Relaxed structures from a DFT study of the gas-phase addition Mo((CH3)3CN)2(N(CH3)2)2 + N2H4 → Mo((CH3)3CNH)((CH3)3CN)(N(CH3)2)2(NH2NH)

They can include metastable forms and fragments. Learned potentials proposed many of the starting structures.

A free molecule (12 C, 34 H, 1 Mo and 6 N atoms, singlet), relaxed in ωB97X-D3(BJ):
53
pbc="F F F"
Mo -0.317 -0.624 -0.299
C -0.132 -0.327 3.832
H -1.149 -0.665 3.583
H -0.183 0.28 4.752
H 0.481 -1.218 4.041
C 0.467 0.473 2.663
C -0.378 1.724 2.403
H -0.305 2.413 3.26
H -1.436 1.476 2.255
H -0.022 2.246 1.502
C 1.892 0.92 3.034
H 1.893 1.535 3.948
H 2.333 1.511 2.215
H 2.54 0.046 3.213
N 0.565 -0.376 1.468
H 1.428 -0.903 1.5
C 0.225 2.879 -1.9
H -0.763 2.874 -2.384
H 0.815 3.703 -2.331
H 0.089 3.071 -0.825
C 0.947 1.543 -2.121
C 1.059 1.249 -3.623
H 1.628 2.044 -4.13
H 1.571 0.292 -3.799
H 0.057 1.19 -4.077
C 2.332 1.576 -1.461
H 2.231 1.774 -0.383
H 2.959 2.361 -1.913
H 2.84 0.607 -1.578
N 0.167 0.496 -1.492
C -2.754 1.216 -0.244
H -3.632 0.839 -0.799
H -2.129 1.803 -0.924
H -3.117 1.879 0.565
N -2.003 0.107 0.306
C -2.812 -0.688 1.211
H -2.232 -1.531 1.612
H -3.164 -0.072 2.06
H -3.689 -1.094 0.68
C 1.038 -3.259 0.241
H 0.511 -4.084 -0.281
H 0.511 -3.079 1.189
H 2.057 -3.625 0.477
N 1.092 -2.049 -0.557
C 1.762 -2.297 -1.814
H 1.895 -1.365 -2.376
H 2.759 -2.751 -1.651
H 1.194 -3 -2.464
N -1.456 -2.099 -1.097
H -0.96 -2.821 -1.605
N -2.745 -1.863 -1.653
H -3.297 -2.713 -1.59
H -2.666 -1.624 -2.638

The reactants' complex (12 C, 34 H, 1 Mo and 6 N atoms, singlet), relaxed in ωB97X-D3(BJ):
53
pbc="F F F"
Mo -0.269 -0.804 -0.219
C -1.343 2.889 -0.681
H -1.456 3.876 -1.157
H -0.495 2.933 0.018
H -2.258 2.675 -0.108
C -1.106 1.804 -1.74
C -2.311 1.72 -2.69
H -2.152 0.934 -3.444
H -3.226 1.48 -2.127
H -2.463 2.678 -3.212
C 0.176 2.094 -2.533
H 0.361 1.291 -3.263
H 0.093 3.05 -3.075
H 1.041 2.148 -1.856
N -0.965 0.522 -1.084
C 2.897 -0.342 2.379
H 2.172 -0.206 3.196
H 3.077 -1.42 2.244
H 3.843 0.136 2.678
C 2.366 0.278 1.078
C 2.061 1.767 1.287
H 2.973 2.308 1.584
H 1.682 2.21 0.355
H 1.307 1.899 2.077
C 3.391 0.099 -0.053
H 2.997 0.519 -0.992
H 4.336 0.609 0.194
H 3.601 -0.969 -0.217
N 1.159 -0.425 0.693
C -0.307 -2.204 -2.887
H -1.139 -1.497 -2.994
H 0.445 -1.978 -3.67
H -0.693 -3.223 -3.081
N 0.277 -2.11 -1.562
C 1.392 -3.022 -1.383
H 1.073 -4.072 -1.525
H 2.198 -2.815 -2.115
H 1.812 -2.926 -0.373
C -3.059 -1.423 0.772
H -3.271 -0.712 -0.039
H -3.49 -2.404 0.492
H -3.581 -1.077 1.685
N -1.628 -1.513 1
C -1.289 -2.397 2.1
H -0.205 -2.389 2.281
H -1.593 -3.441 1.889
H -1.799 -2.085 3.032
N -0.642 0.738 3.401
H -0.124 0.083 2.821
H -1.122 0.202 4.114
N -1.639 1.4 2.621
H -1.238 2.269 2.291
H -1.867 0.844 1.801
